Task: estimate the DFT-PBEsol result for a lithium-for-zinc substitution (Li_Zn) in Mg2CdZnTe4 (P3m1, no. 156) (1-in-4 replacement).
Answer: lattice constant a 4.487 Å, lattice constant c 14.82 Å, mean distance from the doped site to its 4 nearest neighbours 2.739 Å and change in volume per atom 0.224 %

Task: estimate the HSE06+D3(BJ) result for a (111)-oriented cubic disilver oxide surface (Pn-3m, no. 224) (t_film = 13.6 Å).
Answer: calculated band gap 1.38 eV
Measurements on bulk Ag2O (Pn-3m) find a band gap of 1.2 eV (300 K).

Q: What does SCAN give for a neutral silver-on-tin antisite (Ag_Sn) in Ag6ZnSn (Pmm2, no. 25) (cell size N_atoms = 32)?
A: The density of states within about 0.4 eV of the Fermi level is 0.280 states/eV per atom.

Task: estimate the DFT-PBEsol result for the (11-20) surface of TaNbC2 (P-6m2) (9.2 Å film).
Answer: surface energy 2.47 J/m²

Task: estimate the DFT-HSE06 result for a (100)-oriented LiMgAs surface (P4/nmm, no. 129) (t_film = 7.9 Å).
Answer: ionization potential 3.76 eV

Task: estimate the SevenNet-l3i5 (machine-learned potential) result for a (11-20)-oriented Ge3SSeTe surface (P3m1, no. 156) (t_film = 4.0 Å) (remark: doubtful: the cells may differ in a second way, such as a distortion that only some of them made, so their differences needn't come from the stated change).
Answer: surface energy 0.14 J/m²

Q: What does PET-OMAD-S+D3(BJ) (machine-learned potential) give for a neutral missing carbon atom (v_C) (site 5 of 6) in SnSi5C6 (Cm, no. 8) (24-atom cell, μ_i = μ_i(pure element))?
A: The formation energy is 3.67 eV.

Task: estimate the DFT (LDA) result for an oxygen-for-carbon substitution (O_C) (next to 2 Hf, 2 Nb and 2 Ta) in HfTaNb2C4 (Cmmm, no. 65) (12.5% O doping).
Answer: density of states within about 0.4 eV of the Fermi level 0.287 states/eV per atom

Q: What does DFT-PBEsol give for a (110)-oriented TiVSi4 surface (F222, no. 22) (t_film = 4.1 Å)?
A: The work function is 4.05 eV.

Q: What does PET-OMat-S+D3(BJ) (machine-learned potential) give for InSc2GaAl2N6 (Cm)?
A: The formation energy is -1.16 eV per atom.

Q: What does WC give for a (100)-oriented ordered Ge0.8Si0.2 surface (C2/m, no. 12) (H-passivated thin film, t = 11.6 Å)?
A: The electron affinity is 3.66 eV.

Q: What does DFT-PBE give for a thin film exposing the (0001) face of Ag (metallic silver) (approximately 12 Å thick)?
A: The lattice constant a is 2.917 Å, the mean distance to the nearest neighbour is 2.917 Å and the height between the outermost atoms is 9.648 Å.